We ran HSE06 on Al on N's site in wurtzite AlN [P63mc] (net spin 2 μB at charge +2 and 3 μB at charge +1) and found that its mass-weighted displacement ΔQ between the charge states (+2/+1) is 3.87 amu^½ Å and its largest displacement of an atom between the charge states (+2/+1) is 0.48 Å.
When a 6-atom zinc nucleus on the clean RuAl(110) surface (lowest form found, unreacted with the surface) is calculated with r²SCAN+rVV10 (remark: this method missed its lab check; a larger cell may hold a lower, longer shape; the program warned about an electronic state; the slab's magnetism may be an artefact), the binding energy per atom against isolated adatoms (positive if bound) is 0.20 eV, the energy to detach one atom as an isolated adatom is 0.33 eV, the energy per atom relative to the bulk metal is -0.50 eV, the binding energy per atom against free atoms (positive if bound) is 2.19 eV, the energy to split into adsorbed clusters of 4 and 2 atoms is 0.45 eV and the energy to split into adsorbed clusters of 3 and 3 atoms is 0.02 eV.